DFT results

When the band of the antisymmetric C-H stretch of CH3 bonded to C (2 modes per cell) at the reacting site after the step O-H* + SiMe3(OEt) → O-SiMe2(OEt)* + CH4 on (101) surface of α-cristobalite SiO2 with 4.9 Q³ silanols/nm² (1.6 nm² cell) is calculated with r2SCAN+rVV10 (remark: not checked against measurements; the product may have lower forms), the IR intensity per cell with the field normal to the surface is 12 km/mol.